We ran r²SCAN on the (S_Si–C_Si) defect complex in diamond cubic Si (+1 charge state, C_3v configuration) and found that its average C–Si bond length (3 bonds of the defect C, 64-site supercell, single k-point) is 1.914 Å, its average S–Si bond length (3 bonds of the defect S, 64-site supercell, single k-point) is 2.315 Å and its net integrated spin magnetization is 1 μB.
When an isolated pair of neutral Nb and Ir atoms (lowest electronic state found, relative to the separate atoms) is calculated with scalar-relativistic r²SCAN (remark: not checked against measurements; lacks spin-orbit coupling, which matters here), the potential energy of interaction with the atoms 1.8 Å apart is -2.962 eV and the potential energy of interaction with the atoms 2 Å apart is -5.042 eV.
We ran GGA-PBEsol on the Os₂Al₃-type Ru₂Al₃ 70° (1 0 1)/(5̄ 1̄ 2̄) asymmetric GB (remark: not checked against measurements) and found that its grain boundary formation energy is 1.46 J/m^2.
When the gas-phase dissociative ionization e⁻ + W(NtBu)2(NMe2) → W(NtBu)(NMe2)⁺ + NtBu + 2 e⁻ is calculated with ωB97M-V//ωB97X-D3(BJ) (remark: not checked against measurements; a ground state's spin is unsure; spin-contaminated), the 0 K thermochemical limit for the reaction is 11.91 eV.
When a Ga atom (bonded to 4 O; 3.18 Å from the defect) at interstitial H (charge +1; as a hydroxyl; nearest metals Zn at 2.4 Å, In at 2.6 Å, In at 2.9 Å, In at 3.1 Å and Ga at 3.2 Å) in underdense amorphous InGaZnO₄ of density 5.24 g/cm³ is calculated with r²SCAN (remark: not checked against measurements; a learned potential made the glass; without the cell's charged background, about 0.2 eV higher per unit of positive charge; with the core hole its sign may differ), the initial-state ΔBE(Ga 1s) vs. the Ga mean in the defect-free film is 0.03 eV and the initial-state chemical shift of the Ga 1s XPS binding energy from the same atom's defect-free value is 0.08 eV.
We ran r²SCAN on an O atom (bonded to 1 In and 2 Ga at 1.88 to 2.04 Å) in amorphous 1:2:1 indium-gallium-zinc oxide (no defects, quench #4) (remark: such values missed their lab check; a learned potential made the glass) and found that its ¹⁷O quadrupolar coupling constant C_Q is 3.61 MHz and its EFG asymmetry parameter η is 0.59.
We ran r²SCAN+rVV10 on rev-vdW-DF2 geometries on an ordered monolayer of the phosphonic acid C12H27O3P (R-PO(OH)2 → RPO3* + H2, R = dodecyl) on bare Cu(100) substrate (2-molecule cell, 5.26 molecules/nm²) (remark: not checked against measurements) and found that its monolayer formation energy per molecule from the uncoated substrate and the vapor (negative values favorable) is -1.72 eV and its work function of the surface without the monolayer is 4.66 eV.
We ran TASK on r²SCAN+rVV10 geometries on a shorted capacitor of wurtzite AlN (0001) between NbO2-ended SrNbO3(001) electrodes (8 cation planes thick, cubic perovskite SrNbO3 strained to fit the film, abrupt single-domain model) (remark: the same calculation in r2SCAN+rVV10 missed its lab check; the electrode is strained by up to 5.7%; an electrode reconstructed; includes any change in the interface's bonding) and found that its switching-induced shift of the electron injection barrier (P away from minus toward the electrode) is 0.48 eV.
We ran ωB97M-V/SMD//B3LYP-D4 on Si-O bond breaking by HF₂⁻(aq) in SiO₂ modeled as a SiF₃-OSi(OSiH₃)₃ cluster (associative alternative to the lowest reaction path identified, at 1 M etchant with 3 more explicit waters) (remark: this method missed its lab check; rough, as a constrained structure stands in for a saddle) and found that its Δ‡G at 25 °C (greatest increase from the reactants or any preceding local minimum) is 33.2 kJ/mol.
We ran HISS on Au_Hf in monoclinic HfO₂ [P2₁/c] (total magnetic moment 1 μB for q = -2 and 0 μB for q = -3) (remark: it has rearranged away from the named sites; such values missed their lab check) and found that its Franck–Condon relaxation energy in charge state -2 after a vertical transition from charge state -3 is 2.38 eV and its Franck–Condon relaxation energy in charge state -3 after a vertical transition from charge state -2 is 1.71 eV.
We ran ωB97M-V/SMD//B3LYP-D4 on the transition state in the aqueous oxidation of the Si-Si bond of SiH-Si across the dimer of a nine-atom cage cut from Si(100) and capped with H (a cluster model of silicon) by peracetic acid (3 further explicit waters, etchant at 1 mol/L, one-step oxidation; at this point: 2 Si-O bonds form, Si-Si breaks, O-O breaks and 4 H transfers) and found that its Si-Si Wiberg bond order (bond to the leaving group) is 0.74, its charge of the central Si in Knizia's intrinsic atomic orbital scheme is 0.39 e, its IAO charge on the leaving Si is 0.02 e and its Wiberg bond index of the forming Si–O bond is 0.41.
We ran r²SCAN on interfacial Zn in the Cu(111)/bcc-Ta(110) coincidence-lattice supercell (solute coverage 1 atom per 0.78 nm², 14:10 coincidence cell, 10.2° rotation, Ta strained 3.1% and -2.7%) (remark: not checked against measurements; an idealized interface, with no sites tried inside the Ta; the conductor would break within itself first) and found that its surface segregation energy, substitutional solute in bulk Cu to the Cu fracture surface, negative if bound is -0.23 eV.
When the (P_Si–As_Si) defect complex in alpha-quartz O₂Si (q = +1, S = 1/2, approximately C1 symmetry) is calculated with r²SCAN on HSE06 geometries (remark: this charge is never the stable one), the summed spin population Σρ(As) is 0.38 electrons, the summed spin population Σρ(O) is 0.60 electrons, the summed spin population Σρ(P) is 0.01 electrons and the summed spin population Σρ(Si) is 0.01 electrons.
When the coincidence interface of Mo(110) with TiN(001) (12:10 coincidence cell, rotation angle 26.2°, TiN strained by -1.9% and -4.1%) is calculated with r²SCAN (remark: an idealized interface; the partner is strained, as a thick film wouldn't be), the lowest formation energy of an interfacial Mo vacancy (against bulk Mo) is 1.67 eV and the lowest formation energy of an interfacial Mo interstitial (against bulk Mo) is 1.37 eV.
We ran HSE on wz-AlN with Y on 8.33% of all cation sites, ordered into alternate cation layers along c (unstrained Al₄₄Y₄N₄₈ supercell) and found that its √(C33^D/ρ) is 10.22 km s⁻¹.
We ran LC-ωPBE-D3(BJ)/SMD//B3LYP-D4 on the rupture of the Si–N linkage of Si(NH₂)F₂–N(SiH₃)₂ (a molecular model of silicon nitride) by HF and H₃O⁺ acting together in water (3 extra explicit H2O, [preassociated etchant] = 1 M, associative mechanism) (remark: this method missed its lab check; probably overstates the barrier, as another protonated group would leave first; ωB97M-V's Si-N barriers are far below those from measured etch rates) and found that its Δ‡G at 25 °C (greatest increase from the reactants or any preceding local minimum) is 36.8 kJ/mol and its per-bond log10 TST rate (rate in s⁻¹) for 1 M preassociated etchant at T = 25 °C is 6.3.